First-principles data

## Al7 Ta1 (Fm-3m, #225)
r²SCAN results
a-axis lattice constant: 7.995 angstrom

## Pb2Cd2SnSe5 (R-3m), (010) surface, 8.4 Å film
HSE06 results
computed Eg (direct): 1.584 eV

## Cu3TaNbO8 (P1)
PBEsol results
remark: not the ground state
volume per atom: 11.5 Å3/atom

## La1 Pd2 Sb2 (P4/nmm, #129), (100) surface plane, d_slab = 7.0 Å
PBEsol results
work function Φ: 4.15 eV

## Co2 Cu3 Pt2 (C2/m, #12)
PET-OMat-S (machine-learned potential) results
remark: without LO-TO splitting
maximum zone-center phonon frequency (no LO-TO splitting): 244 cm⁻¹

## Ca1 Ni3 Sr1 (P3m1, #156), (11-20) surface plane, d_slab = 8.0 Å
TASK results
D(E) averaged from about 0.2 eV below to about 0.2 eV above EF: 1.056 states/eV per atom

## Al1 Ga3 Ir4 (P4/mmm, #123), neutral iridium-on-gallium antisite defect (site 1 of 2), 32 atoms per supercell
r²SCAN results
mean outward NN displacement Δr around the defect: 0.053 angstrom
maximum host-atom displacement: 0.279 angstrom

## Al1 Ir1 Li1 Ta1 (F-43m, #216), (110) surface plane, d_slab = 6.5 Å
HSE06 results
remark: doubtful: it includes the strain energy of another functional's geometry
surface energy per unit area: 2.60 J m⁻²

## Nb5 Ta2, (0001)-oriented slab, parent-cubic {111} orientation, thickness of about 13 Å, with replacement of the outermost tantalum by titanium
PBEsol results
average distance from each atom to its closest neighbor: 2.702 angstrom
out-of-plane distance between the outermost atoms: 11.68 angstrom
substituent–host NN distance in the slab: 2.554 angstrom

## Sr3AsSb (Pmmn), (100) surface, 7.1 Å film
mBEEF results
electron affinity (EA): 3.50 eV

## Al2 Co1 Ni2 Pt1 (P4mm, #99), (110) surface plane, d_slab = 6.0 Å
HSE06 results
computed electronic band gap: 0.00 eV

## Al1 Co3 (Fm-3m, #225)
HISS results
computed electronic band gap: 0.00 eV

## PdCuAsO (P4/nmm)
PBEsol+DMFT results
computed electronic band gap: 0.00 eV

## Co5 Mn1 Zn2 (I4/mmm, #139)
r²SCAN results
speed of sound (shear waves, polycrystal): 3.120 km s⁻¹
elastic-constant Debye temperature TD: 456.9 K

## Ba2MgF6 (P-3m1), (10-10) surface, 9.9 Å film
PBEsol results
electron affinity (EA): 0.69 eV

## Co2 Fe1 (I4/mcm, #140)
HSE06 results
net magnetic moment μ: 2.19 μB/atom

## Al3 Hf1 Pd4 (R-3m, #166), (11-20) surface plane, d_slab = 11.0 Å
vdW-DF2 results
remark: doubtful: it includes the strain energy of another functional's geometry
surface energy per unit area: 0.84 J m⁻²

## O1 Sc2 (I41/amd, #141), (110) surface plane, d_slab = 10.8 Å
r²SCAN results
average distance from each atom to its closest neighbor: 2.139 angstrom
slab thickness between the outermost nuclei: 9.322 angstrom
shortest nearest-neighbor distance: 2.072 angstrom

## LiNiH3 (Pm-3m)
r2SCAN+rVV10 results
D(E) averaged from about 0.4 eV below to about 0.4 eV above EF: 0.156 states/eV per atom

## Ru2 Ti3 (P4/mmm, #123), neutral titanium-on-ruthenium antisite defect (site 2 of 2), 40 atoms per supercell
r2SCAN+SOC results
D(E) averaged from about 0.4 eV below to about 0.4 eV above EF: 0.648 states/eV per atom

## Ga1 In1 Pt4 Y2 (P-3m1, #164)
HSE06 results
C33: 182.1 GPa
C44: 47.90 GPa
Voigt-Reuss-Hill Poisson ratio ν_VRH: 0.367

## NbO2I (Pnma)
r2SCAN+D3(BJ) results
ΔHf: -2.34 eV atom⁻¹

## Au3 Pd4 Sn2 (C2/m, #12)
PET-OMAD-S (machine-learned potential) results
remark: without LO-TO splitting
maximum zone-center phonon frequency (no LO-TO splitting): 174 cm⁻¹

## B2 Cu2 Hg3 Se8 Zn1 (C2, #5)
MACE-MPA-0 (machine-learned potential) results
volume per atom: 22.6 Å3/atom